Simulation summary

pristine InP(110), F atom (bonded to C; one of 6 alike) of intact adsorbed hexafluoroacetylacetone (enol), adsorbate coverage of 0.68 per nm² by HSE06 ΔSCF on r2SCAN+rVV10 geometries (remark: not checked against measurements) -> F 1s chemical shift relative to F bonded to C in gas-phase Hhfac, mean over 6 alike atoms -1.93 eV
clean m-HfO2(-111), F atom (bonded to Xe) of intact adsorbed XeF2, adsorbate coverage of 0.76 per nm² by r2SCAN ΔSCF on r2SCAN+rVV10 geometries (remark: not checked against measurements; at best metastable, as a reacted form is lower; less sure, as electrons probably drifted into a level that the hole pulls down) -> ΔBE(F 1s) vs. F bonded to Xe in XeF2(g) -0.73 eV, final-state relaxation contribution to the F 1s chemical shift from fluorine bonded to xenon in the free XeF2 molecule -2.10 eV
bare Pt(111) slab, F atom (bonded to Pt of the surface; F-surface Pt 2.03 Å) of reacted ClF3 (split into ClF (on Pt) and 2 × F (on Pt)), adsorbate coverage of 0.94 per nm² by RPBE ΔSCF on r2SCAN+rVV10 geometries (remark: not checked against measurements; other products may be lower) -> ΔEB(F 1s) + Φ(adsorbate-free surface), relative to the average over 3 F bonded to Cl in gaseous ClF3 -5.44 eV
bare cubic TaN(100), distorted, F atom (bonded to W, and to Ta of the surface; F-W 2.10 Å, F-surface Ta 2.13 Å; one of 4 alike) of intact adsorbed WF6, coverage 0.65 per nm² by RPBE ΔSCF on r2SCAN+rVV10 geometries (remark: not checked against measurements; the thin slab distorts; the surface is metastable, as it has a lower form; a lower magnetic state wasn't used; the slab is probably too thin, so it may be 0.4 eV off; a bond of the surface opens) -> ΔBE(F 1s) vs. F bonded to W in WF6(g) (adsorbate-free surface work function Φ added) -4.73 eV